First-principles data

Formula; Symmetry; System; Functional; Remark; Result
W; Pm-3n; -0.75% equibiaxial strain in (001); PET-OMat-S (machine-learned potential); without LO-TO splitting; top optical phonon 245 cm-1
Pt4TiGa3Ge4; P-43m; -; r²SCAN+SOC; -; density of states within about 0.4 eV of the Fermi level 0.333 states/eV per atom
InAl4P5; Imm2; -; rev-vdW-DF2; doubtful; mean electron mass 0.35 m_e
LaScNi2Sn2; P-3m1; at 3 GPa; LDA; without LO-TO splitting; top optical phonon 238 cm-1
Eu2Bi3; Immm; -; PBEsol+SOC; -; net moment 2.7 μB/atom
V4Mo; R-3m; -; PBEsol; -; density of states within about 0.2 eV of the Fermi level 1.371 states/eV per atom
Na2Al2SSe3; C2; -; PBEsol; -; "lowest optical phonon at the zone centre (negative if imaginary) 62.11 cm⁻¹; mean electronic relative permittivity 4.702; long-wavelength refractive index (mean over directions) 2.168"
Sn4PbSi3; R3m; -; PET-OMat-S (machine-learned potential); -; bulk modulus 43 GPa
RuCu8; I4/mmm; -; PBEsol; -; lowest optical phonon at the zone centre (negative if imaginary) 143.3 cm⁻¹
BeLiVO4; I-4; +1.5% equibiaxial strain in (100); PBEsol; without LO-TO splitting; top optical phonon 872 cm-1
Al3NbO7; Cmcm; -; B3LYP; -; elastic Debye temperature 604.0 K
Li2MgCdSb2; P-4m2; -; PET-MAD-S 1.6+D3(BJ) (machine-learned potential); without LO-TO splitting; top optical phonon 331 cm-1
InGa2N2As; Imm2; -; PBEsol; -; energy of formation -0.1 eV/atom
Pt2CuAl; Cmmm; -; r²SCAN; -; energy of formation -0.7 eV/atom
Cd2HgMgTe4; Pmm2; -; r²SCAN+D3(BJ)+SOC; -; calculated band gap 0.9 eV
Sc6As2PSe3; C2/m; +1.2% uniaxial strain along [100]; LDA; -; volume 19 Å³/atom